Simulation summary

Calculations on a Ru atom (bonded to 5 C, and to 2 N and 2 Al of the surface) of adsorbed RuCp2 (with a ligand detached from its metal) on bare (10-10) face of AlN (surface coverage 1.08 nm⁻²) with r2SCAN ΔSCF on r2SCAN+rVV10 geometries (remark: not checked against measurements; partly dissociated, with a bond stretched by over 18%; less sure for a transition metal in a compound) yield a core-level Ru 3d5/2 binding-energy shift (relative to Ru bonded to 10 C in gaseous RuCp2) of 0.37 eV, an initial-state part of the Ru 3d5/2 shift (relative to Ru bonded to 10 C in gaseous RuCp2) of 2.01 eV and a final-state (screening) part of the Ru 3d5/2 shift (relative to Ru bonded to 10 C in gaseous RuCp2) of -1.64 eV.

With PBEsol ΔSCF on r2SCAN+rVV10 geometries, we obtain for a Ru atom (in HO4Ru; bonded to H and 4 O, and to 2 Si of the surface) of reacted RuO4 (split into HO3Ru (with H from the slab, on Si) and O (on Si)) on Si(110), with one H on each top Si atom (coverage 0.80 per nm²) (remark: not checked against measurements; other products may be lower; less sure for a transition metal in a compound) a ΔBE(Ru 3d5/2) vs. gas-phase RuO4 (reference Ru bonded to 4 O) of -9.75 eV.

With HSE06 ΔSCF on r2SCAN+rVV10 geometries, we obtain for a Ru atom (bonded to 4 O) of intact adsorbed RuO4 on Si0.5Ge0.5(100) surface with OH bound to the Si atom and H to the Ge atom of each dimer, on alternating sides of the row (surface coverage 0.82 nm⁻²) (remark: not checked against measurements; one random arrangement of the alloy; at best metastable, as a reacted form is lower; a bond of the surface opens; less sure, as electrons probably drifted into a level that the hole pulls down; less sure for a transition metal in a compound) a ΔBE(Ru 3d5/2) vs. gas-phase RuO4 (reference Ru bonded to 4 O) of -7.09 eV.